Within PBEsol ΔSCF on HSE06 geometries, a Si atom (bonded to 2 Si at 2.33 to 2.34 Å, 1 Al at 2.37 Å and 1 Ge at 2.44 Å; bonded to the added Al; 1.7 Å into the Si0.75Ge0.25 from the Si0.75Ge0.25/SiO2 interface at the channel's upper face) at a Si dangling bond (backed by one Ge, one O and one Si) with Al in place of the Si (charge 0; 0.7 Å into the Si0.75Ge0.25 from the Si0.75Ge0.25/SiO2 interface at the channel's upper face) in a stack of HfO2/SiO2 bilayer on (001)-oriented Si0.75Ge0.25 epitaxially strained to the Si lattice (remark: atoms' shifts narrowly missed their lab check; one small model of the interface; the alloy is an ordered stand-in; the frozen core made Si's shifts 12% too large in test molecules) is found to have a Si 2p XPS peak shift towards higher binding energy from the mean peak position inside defect-free Si0.75Ge0.25 of -0.38 eV, a ΔE_init(Si 2p) relative to the mean binding energy inside defect-free Si0.75Ge0.25 of -0.45 eV and a ΔEB(Si 2p), final-state component, referred to the average line inside the Si0.75Ge0.25 in the defect-free structure of 0.07 eV.
Within PBEsol ΔSCF on HSE06 geometries, a Si atom (bonded to 4 O at 1.57 to 1.75 Å; 2.6 Å from the defect's centre; 1.1 Å into the amorphous SiO2 from the interface) at an O vacancy (charge +2; 1.9 Å into the amorphous SiO2 from the interface) in a stack of (001)-oriented monoclinic HfO2 on amorphous SiO2 (remark: atoms' shifts narrowly missed their lab check; one small model of the interface; includes a wider rearrangement of the stack; the frozen core made Si's shifts 12% too large in test molecules) is found to have a Si 2p binding energy shift relative to the average inside the defect-free amorphous SiO2 of 0.68 eV, a ΔE_init(Si 2p) relative to the mean binding energy inside defect-free a-SiO2 of 1.07 eV and a ΔBE(Si 2p), final-state component, w.r.t. avg. BE inside defect-free a-SiO2 of -0.39 eV.
Within HSE06 ΔSCF, a Si atom (bonded to 1 F at 1.57 Å, 1 O at 1.66 Å and 2 N at 1.69 to 1.74 Å; bonded to the added F; 3.4 Å into the amorphous Si2N2O from the interface) at a Si dangling bond (backed by two N and one O) with added F (charge 0; 3.2 Å into the amorphous Si2N2O from the interface) in a stack of Si2N2O on Si(001) (remark: atoms' shifts narrowly missed their lab check; one small model of the interface; the frozen core made Si's shifts 12% too large in test molecules) is found to have a Si 2p binding energy shift with respect to the same atom without the defect of 1.14 eV.
Within HSE06 ΔSCF, a Si atom (bonded to 3 O at 1.62 to 1.66 Å and 1 Si at 2.47 Å; 1.3 Å from the defect's centre; 5.6 Å into the amorphous SiO2 from the interface) at an O vacancy (charge 0; 5.6 Å into the amorphous SiO2 from the interface) in a stack of SiO2/Si0.5Ge0.5(001) strained to Si (remark: atoms' shifts narrowly missed their lab check; one small model of the interface; the alloy is an ordered stand-in; the frozen core made Si's shifts 12% too large in test molecules) is found to have a Si 2p binding energy shift with respect to the same atom without the defect of -0.56 eV.
Within HSE06 ΔSCF, a Si atom (bonded to 4 O at 1.60 to 1.62 Å; 3.4 Å from the defect's centre; 4.1 Å into the amorphous SiO2 from the interface) at interstitial H (charge +1; 3.3 Å into the amorphous SiO2 from the interface) in a stack of amorphous Al2O3/amorphous SiO2 heterostructure (remark: atoms' shifts narrowly missed their lab check; one small model of the interface; the frozen core made Si's shifts 12% too large in test molecules) is found to have a Si 2p binding energy shift with respect to the same atom without the defect of 0.91 eV.
A Si atom (bonded to 3 Si at 2.39 to 2.44 Å; 0.0 Å from the defect's centre; 0.2 Å into the Si from the Si/SiO2 interface at the channel's upper face) at a Si dangling bond (backed by three Si) (charge -1; 0.2 Å into the Si from the Si/SiO2 interface at the channel's upper face) in a stack of Hf0.5Zr0.5O2/SiO2 on a (001)-oriented silicon substrate was studied in PBEsol ΔSCF on HSE06 geometries (remark: atoms' shifts narrowly missed their lab check; one small model of the interface; the frozen core made Si's shifts 12% too large in test molecules), where its Si 2p binding energy shift with respect to the same atom without the defect equals -1.24 eV, its Si 2p ΔBE, initial-state part (with defect minus without, same atom) equals -0.99 eV and its final-state (screening) contribution to the Si 2p binding energy shift relative to the same atom in the defect-free structure equals -0.25 eV.
A Si atom (bonded to 2 O at 1.61 to 1.62 Å and 2 Si at 2.30 to 2.33 Å; bonded to the added O; 1.1 Å into the Si from the interface) at interstitial O (charge 0; 0.7 Å into the Si from the interface) in a stack of SiO2 on (110) silicon was studied in PBEsol ΔSCF on HSE06 geometries (remark: atoms' shifts narrowly missed their lab check; one small model of the interface; the frozen core made Si's shifts 12% too large in test molecules), where its Si 2p binding energy shift with respect to the same atom without the defect equals 0.42 eV, its Si 2p ΔBE, initial-state part (with defect minus without, same atom) equals 0.07 eV and its final-state (screening) contribution to the Si 2p binding energy shift relative to the same atom in the defect-free structure equals 0.35 eV.
A Si atom (bonded to 2 O at 1.63 to 1.64 Å and 2 Si at 2.37 to 2.44 Å; 4.6 Å from the defect's centre; 0.2 Å into the Si from the Si/SiO2 interface at the channel's upper face) at interstitial H (charge +1; 0.9 Å into the Si from the Si/SiO2 interface at the channel's upper face) in a stack of HfO2/SiO2 on Si(001) was studied in r2SCAN ΔSCF on HSE06 geometries (remark: atoms' shifts narrowly missed their lab check; one small model of the interface; the frozen core made Si's shifts 12% too large in test molecules), where its Si 2p binding energy shift with respect to the same atom without the defect equals 0.26 eV.
A Si atom (bonded to 2 O at 1.60 to 1.62 Å, 1 Cl at 2.03 Å and 1 Si at 2.32 Å; bonded to the added Cl; 1.3 Å into the amorphous SiO2 from the interface) at a Si dangling bond (backed by two O and one Si) with added Cl (charge 0; 1.8 Å into the amorphous SiO2 from the interface) in a stack of SiO2/Si0.75Ge0.25(110) strained to Si was studied in PBEsol ΔSCF on HSE06 geometries (remark: atoms' shifts narrowly missed their lab check; one small model of the interface; the frozen core made Si's shifts 12% too large in test molecules), where its Si 2p binding energy shift with respect to the same atom without the defect equals 0.57 eV, its Si 2p ΔBE, initial-state part (with defect minus without, same atom) equals 0.61 eV and its final-state (screening) contribution to the Si 2p binding energy shift relative to the same atom in the defect-free structure equals -0.04 eV.